First-principles data

r²SCAN predicts that Nb_Si at the Si core of the 30° Shockley partial dislocation in SiC in F4̄3m (Burgers vector 1/6⟨112⟩, line along ⟨110⟩, glide plane (111), core structure: glide set, with its core atoms paired along the line, one defect per 12.3 Å of line) has a nearest-neighbor distance of Nb at the dislocation core, charge state +1 of 2.03 Å, a q_Löwdin(Nb) at the dislocation core, defect charge q = +1 of 1.23 e, a separation between the most favourable binding site and the centre of the dislocation core in charge state +1 of 2.5 Å and an excess Voronoi cell volume in the defect-free core at its preferred segregation site (charge state +1) of 5.8 %.